Computed values

LAK on r2SCAN geometries predicts that an O atom (bonded to 3 In and 1 Zn; 3.85 Å from the defect) at an O vacancy (charge 0; the missing O was bonded to 2 In, 1 Ga and 1 Zn; nearest metals Ga at 1.6 Å, Zn at 1.7 Å, In at 2.5 Å, In at 3.2 Å and Ga at 3.8 Å) in amorphous InGaZnO4 of low density (5.24 g/cm³) (remark: such values missed their lab check; a learned potential made the glass) has a ¹⁷O quadrupole coupling C_Q (eQV_zz/h) of 2.19 MHz. DFT (PBEsol) predicts that the band of the antisymmetric Si-C stretch of CH3 bonded to Si (mixed with the rock of CH3 bonded to Si; motion of the slab's own bonds; the lower in wavenumber of 2 such; one mode per cell) at the reacting site after the step N-H* + SiMe3(NMe2) → N-SiMe3* + HNMe2 on α-cristobalite SiO₂(101) with a surface NH₂ density of 4.9 nm⁻² (cell covering 1.6 square nanometres) (remark: one of several forms of this termination; the product may have lower forms) has a mean bond distance of the stretching bonds of 1.875 Å.